## trigonal SnSSe (#164), using the ZrSSe cell parameters
SCAN results
calculated lowest direct bandgap: 1.159 eV

## zinc-blende AlSb, under biaxial strain of +1% in the (111) plane
PET-MAD-S 1.6+D3(BJ) (machine-learned potential) results
energy relative to the unstrained structure: 2.250 meV/atom
direction-averaged in-plane stress σ_ip (positive for tension): 1.154 GPa

## tetragonal ThBiSe (#129)
SevenNet-l3i5 (machine-learned potential) results
shear modulus (VRH average): 17.32 GPa
E_VRH: 48.16 GPa
C11: 96.90 GPa
C12: 82.60 GPa
C13: 44.75 GPa
C33: 121.8 GPa

## tetragonal ZrNF (#129)
DFT-PBEsol results
calculated electronic band gap: 2.09 eV

## CuAu-ordered InGaSb2 (#115)
LAK results
average volume per atom: 34.1 Å^3/atom

## monoclinic CoPtNi2Si4 (#6), +2% (001) biaxial strain, out-of-plane dimension fixed
DFT (r2SCAN) results
electronic DOS in a window of about ±0.2 eV centered on the Fermi energy: 0.289 states/eV per atom
energy relative to the unstrained structure: 13.43 meV/atom
direction-averaged in-plane stress σ_ip (positive for tension): 8.288 GPa

## rhombohedral AuAlSSe (#160)
PBE+D3(BJ) results
mass per unit volume: 5.983 g/cc
average nearest-neighbor distance: 2.337 Å
lattice constant a: 4.104 Å
unit-cell parameter c: 19.12 Å

## rhombohedral Sb2S3 (#166), under biaxial strain of -1% in the (0001) plane
r2SCAN+D3(BJ) results
calculated lowest direct bandgap: 0.413 eV
lab value: unstrained Sb2S3 (Pnma): smallest direct gap 1.72 eV (single crystal, optical absorption)